{"compound": "AlRhRu", "space_group": "I4mm, no. 107", "method": "PBE", "calculated density [g/cc]": 9.266, "⟨d_NN⟩ [Å]": 2.569, "cell parameter a [Å]": 2.886, "average Rh-site bond length (14 nearest neighbors) [Å]": 2.810}
{"compound": "WSTe", "space_group": "P-6m2, no. 187", "method": "PBE+D3(BJ)", "remark": "doubtful", "calculated density [g/cc]": 9.303}